DFT results

Formula & Case & Method & Remark & Result \\
\hline
amorphous In-Ga-Zn oxide (In:Ga:Zn = 1:3:2) & O atom (of a hydroxyl; neighbours Ga at 1.88 Å (which has 5 O), In at 2.59 Å (6 O); H at 0.968 Å; 0.97 Å from the defect) at interstitial H (charge +1; as a hydroxyl; nearest metals Ga at 2.4 Å, Zn at 2.6 Å, In at 3.0 Å, Ga at 3.1 Å and Zn at 3.3 Å) & r2SCAN meta-GGA & not checked against measurements; a learned potential made the glass; without the cell's charged background, about 0.2 eV higher per unit of positive charge; with the core hole its sign may differ & initial-state ΔBE(O 1s) vs. the O mean in the defect-free film 0.30 eV; defect-induced initial-state shift in the O 1s binding energy of the same atom 1.09 eV \\
amorphous Ga-Zn oxide (Ga:Zn = 5:1) & O atom (bonded to 3 Ga; 3.12 Å from the defect) at an O vacancy holding one H (charge +1; as H on metal; the missing O was bonded to 3 Ga; nearest metals Ga at 1.6 Å, Ga at 2.0 Å, Ga at 3.0 Å, Ga at 3.1 Å and Zn at 3.3 Å) & r2SCAN meta-GGA & not checked against measurements; a learned potential made the glass; includes a lasting rearrangement of the glass; without the cell's charged background, about 0.2 eV higher per unit of positive charge; with the core hole its sign may differ & initial-state ΔBE(O 1s) vs. the O mean in the defect-free film 0.51 eV; defect-induced initial-state shift in the O 1s binding energy of the same atom -0.43 eV \\
amorphous oxide of In and Ga in the atomic ratio 2:1 & O vacancy holding two H (charge 0) & r2SCAN meta-GGA & not checked against measurements; a learned potential made the glass; with the core hole its sign may differ; some sites aren't minima in HSE06; some sites include a lasting rearrangement of the glass & defect-induced change in the average initial-state 1s binding energy of the same oxygen atoms within 4 Å of the defect (mean across 8 sites) 0.00 eV; initial-state O 1s binding energy shift (averaged over O atoms within 4 Å of the defect, relative to the same atoms in the defect-free structure, minimum of 8 sites) -0.11 eV; ΔBE(O 1s) (initial state, with defect minus without for the same atoms, mean over O at r ≤ 4 Å from the defect, max over 8 sites) 0.19 eV; 1σ scatter in the initial-state O 1s XPS binding-energy shift among 8 sites, each averaged over the O within 4 Å of the defect, relative to the same atoms without it 0.09 eV \\
amorphous InGaZnO4 & O atom (bonded to 1 In, 1 Ga and 1 Zn; 3.07 Å from the defect) at an O vacancy with one H 2.7 Å away (charge -1; as H on metal; the missing O was bonded to 1 In and 3 Zn; the metals nearest to the vacant site are In at 1.4 Å, Zn at 2.2 Å, Zn at 2.4 Å, Zn at 3.0 Å and In at 3.2 Å) & r2SCAN meta-GGA & not checked against measurements; a learned potential made the glass; metals trap two of the electrons, and in HSE06 such forms are almost never as stable as charge +1; includes a lasting rearrangement of the glass; without the cell's charged background, about 0.2 eV higher per unit of positive charge; with the core hole its sign may differ & initial-state ΔBE(O 1s) vs. the O mean in the defect-free film -0.28 eV; defect-induced initial-state shift in the O 1s binding energy of the same atom 0.05 eV \\
amorphous oxide of Ga and Zn in the atomic ratio 1:5 & O atom (bonded to 4 Zn; 2.92 Å from the defect) (the higher in shift of 2 such) at an O vacancy holding one H (charge +1; as H on metal; the missing O was bonded to 5 Zn; nearest metals Zn at 1.9 Å, Zn at 2.3 Å, Zn at 2.3 Å, Zn at 2.4 Å and Zn at 2.7 Å) & r2SCAN meta-GGA & not checked against measurements; a learned potential made the glass; without the cell's charged background, about 0.2 eV higher per unit of positive charge; with the core hole its sign may differ & initial-state ΔBE(O 1s) vs. the O mean in the defect-free film 0.27 eV; defect-induced initial-state shift in the O 1s binding energy of the same atom 0.10 eV \\
In-Ga-Zn oxide (amorphous, 10:1:1 metal atomic ratio) & O atom (bonded to 3 In and 1 Zn; 3.78 Å from the defect) at interstitial H (charge -1; as H on metal; nearest metals In at 1.9 Å, In at 2.2 Å, Ga at 2.9 Å, Zn at 2.9 Å and In at 3.1 Å) & r2SCAN meta-GGA & not checked against measurements; a learned potential made the glass; usually not the lowest form at this charge; without the cell's charged background, about 0.2 eV higher per unit of positive charge; with the core hole its sign may differ & initial-state ΔBE(O 1s) vs. the O mean in the defect-free film 0.21 eV; defect-induced initial-state shift in the O 1s binding energy of the same atom 0.01 eV \\
amorphous oxide of In and Ga in the atomic ratio 1:1 & O atom (bonded to 1 In and 2 Ga; 3.07 Å from the defect) at an O vacancy (charge +2; the missing O was bonded to 2 In and 1 Ga; nearest metals In at 1.9 Å, In at 2.3 Å, Ga at 2.6 Å, Ga at 3.1 Å and In at 3.2 Å) & r2SCAN meta-GGA & not checked against measurements; a learned potential made the glass; without the cell's charged background, about 0.2 eV higher per unit of positive charge; with the core hole its sign may differ & initial-state ΔBE(O 1s) vs. the O mean in the defect-free film 0.14 eV; defect-induced initial-state shift in the O 1s binding energy of the same atom 0.02 eV \\
amorphous In-Zn oxide (In:Zn = 1:5) & O atom (neighbours Zn at 1.98 Å (which has 4 O), In at 2.05 Å (4 O), In at 2.07 Å (5 O); 2.35 Å from the defect) at an O vacancy (charge +2; the missing O was bonded to 2 In and 2 Zn; nearest metals In at 2.4 Å, In at 2.5 Å, Zn at 2.6 Å, Zn at 2.6 Å and Zn at 3.4 Å) & r2SCAN meta-GGA & not checked against measurements; a learned potential made the glass; without the cell's charged background, about 0.2 eV higher per unit of positive charge; with the core hole its sign may differ & initial-state ΔBE(O 1s) vs. the O mean in the defect-free film 0.46 eV; defect-induced initial-state shift in the O 1s binding energy of the same atom 0.38 eV \\
In-Ga-Zn oxide (amorphous, 1:4:1 metal atomic ratio) & O atom (neighbours Ga at 1.90 Å (which has 4 O), Ga at 1.99 Å (5 O), In at 2.14 Å (6 O), In at 2.60 Å (5 O); 2.51 Å from the defect) at an O vacancy (charge 0; the missing O was bonded to 1 In and 2 Ga; nearest metals Ga at 1.3 Å, In at 1.9 Å, Ga at 2.0 Å, Zn at 3.3 Å and Ga at 3.4 Å) & r2SCAN meta-GGA & not checked against measurements; a learned potential made the glass; with the core hole its sign may differ & initial-state ΔBE(O 1s) vs. the O mean in the defect-free film 0.33 eV; defect-induced initial-state shift in the O 1s binding energy of the same atom 0.55 eV \\
In-Ga-Zn oxide (amorphous, 2:1:3 metal atomic ratio) & O atom (bonded to 2 In and 2 Zn; 3.77 Å from the defect) at interstitial H (charge +1; as a hydroxyl; nearest metals Ga at 2.4 Å, In at 2.5 Å, Zn at 2.6 Å, Zn at 2.7 Å and In at 3.2 Å) & r2SCAN meta-GGA & not checked against measurements; a learned potential made the glass; includes a lasting rearrangement of the glass; without the cell's charged background, about 0.2 eV higher per unit of positive charge; with the core hole its sign may differ & initial-state ΔBE(O 1s) vs. the O mean in the defect-free film 0.13 eV; defect-induced initial-state shift in the O 1s binding energy of the same atom 0.14 eV \\
In-Ga-Zn oxide (amorphous, 1:2:1 metal atomic ratio) & O atom (bonded to 1 Ga and 2 Zn; to 1 In, 1 Ga and 2 Zn without the defect; 3.24 Å from the defect) at interstitial H (charge -1; as a hydroxyl; nearest metals Ga at 2.4 Å, Zn at 2.6 Å, In at 3.0 Å, Ga at 3.1 Å and Ga at 3.5 Å) & r2SCAN meta-GGA & not checked against measurements; a learned potential made the glass; it may ionize in a larger cell; metals trap two of the electrons, and in HSE06 such forms are almost never as stable as charge +1; without the cell's charged background, about 0.2 eV higher per unit of positive charge; with the core hole its sign may differ & initial-state ΔBE(O 1s) vs. the O mean in the defect-free film -0.65 eV; defect-induced initial-state shift in the O 1s binding energy of the same atom -0.60 eV \\
amorphous oxide of In and Ga in the atomic ratio 1:5 & O atom (bonded to 3 Ga; 2.95 Å from the defect) at an O vacancy (charge +2; the missing O was bonded to 1 In and 2 Ga; nearest metals Ga at 2.4 Å, Ga at 2.6 Å, In at 2.6 Å, In at 3.0 Å and Ga at 3.1 Å) & r2SCAN meta-GGA & not checked against measurements; a learned potential made the glass; includes a lasting rearrangement of the glass; without the cell's charged background, about 0.2 eV higher per unit of positive charge; with the core hole its sign may differ & initial-state ΔBE(O 1s) vs. the O mean in the defect-free film -0.04 eV; defect-induced initial-state shift in the O 1s binding energy of the same atom 0.13 eV \\
In-Ga-Zn oxide (amorphous, 3:1:1 metal atomic ratio) & O atom (bonded to 1 In, 1 Ga and 1 Zn; 3.52 Å from the defect) at interstitial H (charge -1; as a hydroxyl; nearest metals In at 2.7 Å, In at 2.7 Å, In at 2.7 Å, In at 2.8 Å and Ga at 3.1 Å) & r2SCAN meta-GGA & not checked against measurements; a learned potential made the glass; metals trap two of the electrons, and in HSE06 such forms are almost never as stable as charge +1; includes a lasting rearrangement of the glass; without the cell's charged background, about 0.2 eV higher per unit of positive charge; with the core hole its sign may differ & initial-state ΔBE(O 1s) vs. the O mean in the defect-free film -0.05 eV; defect-induced initial-state shift in the O 1s binding energy of the same atom 0.04 eV \\
amorphous oxide of Ga and Zn in the atomic ratio 1:2 & O atom (bonded to 1 Ga and 3 Zn; to 1 Ga and 2 Zn without the defect; 2.96 Å from the defect) at interstitial H (charge -1; as H on metal; nearest metals Zn at 1.6 Å, Zn at 1.7 Å, Zn at 2.9 Å, Zn at 3.1 Å and Ga at 3.2 Å) & r2SCAN meta-GGA & not checked against measurements; a learned potential made the glass; usually not the lowest form at this charge; without the cell's charged background, about 0.2 eV higher per unit of positive charge; with the core hole its sign may differ & initial-state ΔBE(O 1s) vs. the O mean in the defect-free film 0.19 eV; defect-induced initial-state shift in the O 1s binding energy of the same atom -0.02 eV \\
amorphous In-Zn oxide (In:Zn = 1:2) & O atom (bonded to 2 In and 2 Zn; to 1 In and 3 Zn without the defect; 1.57 Å from the defect) at an O vacancy (charge +2; the missing O was bonded to 2 In and 2 Zn; nearest metals Zn at 1.9 Å, In at 1.9 Å, Zn at 2.0 Å, In at 2.5 Å and Zn at 3.0 Å) & r2SCAN meta-GGA & not checked against measurements; a learned potential made the glass; without the cell's charged background, about 0.2 eV higher per unit of positive charge; with the core hole its sign may differ & initial-state ΔBE(O 1s) vs. the O mean in the defect-free film 0.36 eV; defect-induced initial-state shift in the O 1s binding energy of the same atom 0.69 eV \\
amorphous oxide of In and Zn in the atomic ratio 2:1 & O atom (bonded to 3 In; 2.65 Å from the defect) at an O vacancy holding one H (charge +1; as H on metal; the missing O was bonded to 4 In; nearest metals In at 1.9 Å, In at 2.4 Å, In at 2.4 Å, In at 2.8 Å and Zn at 3.5 Å) & r2SCAN meta-GGA & not checked against measurements; a learned potential made the glass; without the cell's charged background, about 0.2 eV higher per unit of positive charge; with the core hole its sign may differ & initial-state ΔBE(O 1s) vs. the O mean in the defect-free film -0.51 eV; defect-induced initial-state shift in the O 1s binding energy of the same atom 0.32 eV \\